Hf2 N4 Zr1 in R-3m, no. 166 | DFT-PBE | formation energy: -1.50 eV/atom
As2 Sn5 Te8 in P-3m1, no. 164 | r2SCAN+rVV10 | volume: 30.2 Å³/atom
Co1 Si3 Y1 in I4mm, no. 107 | DFT-PBEsol | volume: 15.2 Å³/atom
La2S3 in Cmc21 | r2SCAN+rVV10 | density: 4.88 g/cm³ | energy above competing phases: 83 meV/atom | cohesive energy: 5.99 eV/atom; vs expt.: La2S3 (phase not stated): density = 4.92 g/cm³ (293 K), cohesive energy = 683.6 kcal/mol
Co3 F7 in P-1, no. 2 | r2SCAN+U (remark: the magnetic order is undecided) | net magnetic moment: 0.20 μB/atom
Pt4 Sb3 Sn6 Te3 in R3, no. 146 | DFT-r2SCAN | density: 8.72 g/cm³ | cohesive energy: 3.97 eV/atom | states at Fermi level: 0.29 per eV per atom
Ge1 Na2 O6 Te1 in R3, no. 146 | r2SCAN+rVV10 | density: 4.81 g/cm³ | energy above competing phases: -45 meV/atom | cohesive energy: 4.33 eV/atom
O4 Pd1 U1 in P2_1/c, no. 14 | DFT-r2SCAN | density: 8.18 g/cm³ | cohesive energy: 5.79 eV/atom